Simulation summary

- molybdenum, migration of the Zn_Mo–V_Mo pair, path: the lowest for long-range travel: PBEsol (remark: this method missed its lab check) migration barrier at a hydrostatic volumetric strain of -1.5% 1.414 eV, migration barrier at a hydrostatic volumetric strain of +1.5% 1.403 eV, minimum hopping barrier among orientations at ε_biaxial = -2% in the (110) plane 1.315 eV, minimum hopping barrier among orientations at ε_biaxial = +2% in the (110) plane 1.308 eV, lowest migration barrier over all orientations with uniaxial stress along [100] giving -1% strain 1.398 eV, lowest migration barrier over all orientations with uniaxial stress along [100] giving +1% strain 1.398 eV